When the gas-phase reaction Ru(TMM)(CO)2 + SiH4 → RuH(SiH3)(TMM)(CO)2 (tmm: trimethylenemethane) is calculated with ωB97M-V//ωB97X-D3(BJ) (remark: this method missed its lab check on transition metals' reaction enthalpies; a species has a lower, rearranged form; the bond is only partly broken in the product), the ΔrH(298 K) is -112.2 kJ/mol, the reaction Gibbs free energy (T = 100 °C, p = 1 bar) is -57.4 kJ/mol, the reaction Gibbs free energy (T = 200 °C, p = 1 bar) is -42.4 kJ/mol, the reaction Gibbs free energy (T = 300 °C, p = 1 bar) is -27.7 kJ/mol and the reaction Gibbs free energy (T = 400 °C, p = 1 bar) is -13.0 kJ/mol.
We ran PW6B95-D3(BJ)//ωB97X-D3(BJ) on the gas-phase reaction Ru(cyclo[CHCHCHCHN])(EtCp) + SiF(OSiH3)3 → Ru(cyclo[CHCHCHCHN])F + Si(OSiH3)3(cyclo[C(CH2CH3)CHCHCHCH]) (second reactant: a molecular model of a fluoride; surface modeled: silica) (remark: not checked against measurements) and found that its ΔrH(298 K) is 398.0 kJ/mol.
When the homogeneous gas reaction WBr5 + SiCl3 → WBr4 + SiBrCl3 (abstraction route) is calculated with CCSD(T)//ωB97X-D3(BJ) (remark: the same calculation in ωB97M-V missed its lab check on transition metals' reaction enthalpies; strong spin-orbit coupling is left out), the ΔrH(298 K) is -198.7 kJ/mol.
We ran ωB97M-V//ωB97X-D3(BJ) on CuI + SiF2 → Cu(SiF2I) (insertion, gas phase) (remark: this method missed its lab check on transition metals' reaction enthalpies; a species has a lower, rearranged form) and found that its ΔrH(298 K) is -102.0 kJ/mol, its reaction Gibbs free energy (T = 100 °C, p = 1 bar) is -46.8 kJ/mol, its reaction Gibbs free energy (T = 200 °C, p = 1 bar) is -31.7 kJ/mol, its reaction Gibbs free energy (T = 300 °C, p = 1 bar) is -16.8 kJ/mol and its reaction Gibbs free energy (T = 400 °C, p = 1 bar) is -2.0 kJ/mol.
When the gas-phase protolysis Ru(C2H5)Cp(CO)2 + CH3CH2OH → Ru(CH3CH2O)(C2H5)(CO)2 + CpH is calculated with ωB97M-V//ωB97X-D3(BJ) (remark: this method missed its lab check on transition metals' reaction enthalpies), the ΔrH(298 K) is 178.2 kJ/mol, the reaction Gibbs free energy (T = 100 °C, p = 1 bar) is 171.9 kJ/mol, the reaction Gibbs free energy (T = 200 °C, p = 1 bar) is 170.7 kJ/mol, the reaction Gibbs free energy (T = 300 °C, p = 1 bar) is 169.6 kJ/mol and the reaction Gibbs free energy (T = 400 °C, p = 1 bar) is 168.6 kJ/mol.
We ran ωB97M-V//ωB97X-D3(BJ) on the gas-phase oxidative addition MoHCp(CO)2 + HCl → MoH2CpCl(CO)2 (remark: this method missed its lab check on transition metals' reaction enthalpies) and found that its ΔrH(298 K) is -128.8 kJ/mol, its reaction Gibbs free energy (T = 100 °C, p = 1 bar) is -74.2 kJ/mol, its reaction Gibbs free energy (T = 200 °C, p = 1 bar) is -59.5 kJ/mol, its reaction Gibbs free energy (T = 300 °C, p = 1 bar) is -44.8 kJ/mol and its reaction Gibbs free energy (T = 400 °C, p = 1 bar) is -30.2 kJ/mol.
When the gas-phase oxidative addition Cu(hfac) + HCl → CuH(hfac)Cl (hfac: hexafluoroacetylacetonate) is calculated with PW6B95-D3(BJ)//ωB97X-D3(BJ) (remark: the same calculation in ωB97M-V missed its lab check on transition metals' reaction enthalpies; a species has a lower, rearranged form; a species is a high-lying triplet, not what would really form), the ΔrH(298 K) is 151.7 kJ/mol.
We ran ωB97M-V//ωB97X-D3(BJ) on the gas-phase abstraction Ir(EtCp)(CO)2 + Cl → Ir(cyclo[C(CH2CH2)CHCHCHCH])(CO)2 + HCl (remark: this method missed its lab check on transition metals' reaction enthalpies) and found that its ΔrH(298 K) is -7.5 kJ/mol, its reaction Gibbs free energy (T = 100 °C, p = 1 bar) is -18.8 kJ/mol, its reaction Gibbs free energy (T = 200 °C, p = 1 bar) is -22.3 kJ/mol, its reaction Gibbs free energy (T = 300 °C, p = 1 bar) is -25.9 kJ/mol and its reaction Gibbs free energy (T = 400 °C, p = 1 bar) is -29.5 kJ/mol.
We ran ωB97M-V//ωB97X-D3(BJ) on the homogeneous gas-phase protolytic reaction between Ta(CH3)Cl2I2 and HI producing TaCl2I3 and CH4 (remark: this method missed its lab check on transition metals' reaction enthalpies) and found that its ΔrH(298 K) is -114.6 kJ/mol, its reaction Gibbs free energy (T = 100 °C, p = 1 bar) is -102.0 kJ/mol, its reaction Gibbs free energy (T = 200 °C, p = 1 bar) is -98.4 kJ/mol, its reaction Gibbs free energy (T = 300 °C, p = 1 bar) is -94.5 kJ/mol and its reaction Gibbs free energy (T = 400 °C, p = 1 bar) is -90.4 kJ/mol.
When the homogeneous gas-phase protolytic reaction between GeH4 and CH3CH(CH3)OH producing GeH3OCH(CH3)2 and H2 is calculated with PBE0-D3(BJ)//ωB97X-D3(BJ), the ΔrH(298 K) is -5.8 kJ/mol.
We ran r2SCAN-D4//ωB97X-D3(BJ) on the gas-phase addition reaction of MoOF4 with N2H4 giving Mo(NH2NH)(OH)F4 (remark: not checked against measurements) and found that its ΔrH(298 K) is -28.8 kJ/mol.
When the gas-phase reaction Hf(MeCp)2(CH3)2 + Si(O)(OSiH3)2 → Hf(OSi(OSiH3)2(cyclo[C(CH3)CHCHCHCH]))(MeCp)(CH3)2 (second reactant: a molecular model of a silanone, which is an Si=O; surface modeled: silica) is calculated with ωB97M-V//ωB97X-D3(BJ) (remark: not checked against measurements), the ΔrH(298 K) is -222.5 kJ/mol, the reaction Gibbs free energy (T = 100 °C, p = 1 bar) is -156.8 kJ/mol, the reaction Gibbs free energy (T = 200 °C, p = 1 bar) is -138.0 kJ/mol, the reaction Gibbs free energy (T = 300 °C, p = 1 bar) is -119.3 kJ/mol and the reaction Gibbs free energy (T = 400 °C, p = 1 bar) is -100.7 kJ/mol.
We ran r2SCAN-D4//ωB97X-D3(BJ) on the homogeneous gas-phase protolytic reaction between HfCl2I2 and HI producing HfClI3 and HCl (remark: the same calculation in ωB97M-V missed its lab check on transition metals' reaction enthalpies) and found that its ΔrH(298 K) is 18.0 kJ/mol.
When the homogeneous gas-phase protolytic reaction between Ta(NH2)2I3 and NH3 producing Ta(NH2)3I2 and HI is calculated with ωB97M-V//ωB97X-D3(BJ) (remark: this method missed its lab check on transition metals' reaction enthalpies), the ΔrH(298 K) is 29.3 kJ/mol, the reaction Gibbs free energy (T = 100 °C, p = 1 bar) is 29.5 kJ/mol, the reaction Gibbs free energy (T = 200 °C, p = 1 bar) is 29.0 kJ/mol, the reaction Gibbs free energy (T = 300 °C, p = 1 bar) is 28.2 kJ/mol and the reaction Gibbs free energy (T = 400 °C, p = 1 bar) is 27.1 kJ/mol.
We ran PW6B95-D3(BJ)//ωB97X-D3(BJ) on the homogeneous gas-phase protolytic reaction between Nb(OH)F4 and H2O producing Nb(OH)2F3 and HF (remark: the same calculation in ωB97M-V missed its lab check on transition metals' reaction enthalpies) and found that its ΔrH(298 K) is 29.8 kJ/mol.
When the reaction Mo(N(CH3)2)4(g) + Si2H6(g) → Mo(N(CH3)2)3(SiH3)(g) + SiH3N(CH3)2(g) is calculated with ωB97M-V//ωB97X-D3(BJ) (remark: not checked against measurements; a ground state's spin is unsure), the ΔrH(298 K) is 4.3 kJ/mol, the reaction Gibbs free energy (T = 100 °C, p = 1 bar) is -15.5 kJ/mol, the reaction Gibbs free energy (T = 200 °C, p = 1 bar) is -20.5 kJ/mol, the reaction Gibbs free energy (T = 300 °C, p = 1 bar) is -25.3 kJ/mol and the reaction Gibbs free energy (T = 400 °C, p = 1 bar) is -30.1 kJ/mol.
When the homogeneous gas-phase protolytic reaction between Ti(CH3)Cl3 and CH3OH producing Ti(CH3O)Cl3 and CH4 is calculated with PW6B95-D3(BJ)//ωB97X-D3(BJ) (remark: the same calculation in ωB97M-V missed its lab check on transition metals' reaction enthalpies), the ΔrH(298 K) is -178.2 kJ/mol.
When the bimolecular gas-phase exchange Ti(CH3)3F + Al(CH3)3 → Ti(CH3)4 + Al(CH3)2F is calculated with CCSD(T)//ωB97X-D3(BJ) (remark: not checked against measurements), the ΔrH(298 K) is 26.7 kJ/mol.
We ran r2SCAN-D4//ωB97X-D3(BJ) on the bimolecular gas-phase exchange HfI4 + TiCl4 → HfClI3 + TiCl3I (remark: not checked against measurements) and found that its ΔrH(298 K) is -7.2 kJ/mol.
We ran ωB97M-V//ωB97X-D3(BJ) on the bimolecular gas-phase exchange SiBr4 + Ga(CH3)3 → SiBr3CH3 + Ga(CH3)2Br (remark: not checked against measurements) and found that its ΔrH(298 K) is -98.6 kJ/mol, its reaction Gibbs free energy (T = 100 °C, p = 1 bar) is -103.6 kJ/mol, its reaction Gibbs free energy (T = 200 °C, p = 1 bar) is -105.5 kJ/mol, its reaction Gibbs free energy (T = 300 °C, p = 1 bar) is -107.5 kJ/mol and its reaction Gibbs free energy (T = 400 °C, p = 1 bar) is -109.5 kJ/mol.
When the bimolecular gas-phase exchange MoI4 + BCl3 → MoClI3 + BCl2I is calculated with ωB97M-V//ωB97X-D3(BJ) (remark: not checked against measurements), the ΔrH(298 K) is 33.8 kJ/mol, the reaction Gibbs free energy (T = 100 °C, p = 1 bar) is 23.3 kJ/mol, the reaction Gibbs free energy (T = 200 °C, p = 1 bar) is 20.2 kJ/mol, the reaction Gibbs free energy (T = 300 °C, p = 1 bar) is 17.1 kJ/mol and the reaction Gibbs free energy (T = 400 °C, p = 1 bar) is 13.9 kJ/mol.
When the gas-phase ligand exchange ScCp2Cl + Zn(C2H5)2 → Sc(C2H5)Cp2 + Zn(C2H5)Cl is calculated with r2SCAN-D4//ωB97X-D3(BJ) (remark: not checked against measurements), the ΔrH(298 K) is 56.2 kJ/mol.
When Rh(Me-amd)(CO)2(g) + PH3(g) → Rh(PH2)(CO)2(g) + HMe-amd(g) (HMe-amd: N,N'-dimethylacetamidine, Me-amd: N,N'-dimethylacetamidinate) is calculated with PBE0-D3(BJ)//ωB97X-D3(BJ) (remark: the same calculation in ωB97M-V missed its lab check on transition metals' reaction enthalpies), the ΔrH(298 K) is 79.0 kJ/mol.
When the gas-phase oxidative addition Rh(C2H4)2(acac) + SiH2Cl2 → RhH(SiHCl2)(C2H4)2(acac) (acac: acetylacetonate) is calculated with r2SCAN-D4//ωB97X-D3(BJ) (remark: the same calculation in ωB97M-V missed its lab check on transition metals' reaction enthalpies; a species has a lower, rearranged form), the ΔrH(298 K) is -38.3 kJ/mol.
When the gas-phase protolysis MoO(OH)3Cl + H2O → MoO(OH)4 + HCl is calculated with CCSD(T)//ωB97X-D3(BJ) (remark: the same calculation in ωB97M-V missed its lab check on transition metals' reaction enthalpies), the ΔrH(298 K) is 35.0 kJ/mol.
When the gas-phase ligand exchange Cu(dmap)2 + BCl3 → Cu(dmap)Cl + BCl2OCH(CH2N(CH3)2)(CH3) (dmap: 1-dimethylamino-2-propoxide) is calculated with r2SCAN-D4//ωB97X-D3(BJ) (remark: not checked against measurements), the ΔrH(298 K) is -120.1 kJ/mol.
We ran r2SCAN-D4//ωB97X-D3(BJ) (ωB97X-V for some structures) on the homogeneous gas-phase protolytic reaction between RuCl4 and HCOOH producing Ru(HCOO)Cl3 and HCl (remark: the same calculation in ωB97M-V missed its lab check on transition metals' reaction enthalpies; a ground state's spin is unsure) and found that its ΔrH(298 K) is 3.5 kJ/mol.
We ran r2SCAN-D4//ωB97X-D3(BJ) on the gas-phase conversion of MoO2I2 to MoO2(SiHCl2)I via silylation by SiH2Cl2 with release of HI (remark: not checked against measurements; a species has a lower, rearranged form) and found that its ΔrH(298 K) is 125.7 kJ/mol.
We ran r2SCAN-D4//ωB97X-D3(BJ) on the gas-phase protolysis Mo((CH3)3CN)2Cl2 + HI → Mo((CH3)3CN)2ClI + HCl (remark: the same calculation in ωB97M-V missed its lab check on transition metals' reaction enthalpies) and found that its ΔrH(298 K) is -3.8 kJ/mol.
We ran PBE0-D3(BJ)//ωB97X-D3(BJ) on the gas-phase ligand exchange SiH3N(CH3)2 + SiF4 → SiH2FN(CH3)2 + SiHF3 (remark: not checked against measurements) and found that its ΔrH(298 K) is -13.1 kJ/mol.
We ran PW6B95-D3(BJ)//ωB97X-D3(BJ) on the bimolecular gas-phase exchange MoO2(CH3)Br + Al(CH3)3 → MoO2(CH3)2 + Al(CH3)2Br (remark: not checked against measurements) and found that its ΔrH(298 K) is -25.8 kJ/mol.
When the gas-phase oxidative addition Ru(Me-amd)2(CO) + CH4 → RuH(Me-amd)2(CH3)(CO) (Me-amd: N,N'-dimethylacetamidinate) is calculated with r2SCAN-D4//ωB97X-D3(BJ) (remark: the same calculation in ωB97M-V missed its lab check on transition metals' reaction enthalpies; a species has a lower, rearranged form; the path may end in a higher isomer of the product), the ΔrH(298 K) is 61.7 kJ/mol.